Simulation summary

| crystal | case | functional | remark | result |
|---|---|---|---|---|
| V_O + N near the interface of a-HfO₂ on a-InGaZn₄O₇ | in the amorphous InGaZn₄O₇, 1.8 Å away from interface 1 | HSE | one site in one model; a metastable level; the glass itself may hold the carrier; includes a wider rearrangement of the stack; its depth differs with its charge; this method missed its lab check | transition level above valence band of amorphous InGaZn4O7 (+2/+1) 2.10 eV; transition level above valence band of amorphous InGaZn4O7 (+1/0) 2.33 eV |
| Zn-site Si with added H close to the a-Al₂O₃/a-InGaZn₄O₇ interface | in the amorphous InGaZn₄O₇, 2.6 Å away from interface 1 | r²SCAN | one site in one model; one charge is only metastable; includes a wider rearrangement of the stack; the same calculation in HSE06 missed its lab check | transition level above valence band of amorphous InGaZn4O7 (+3/+2) 3.61 eV |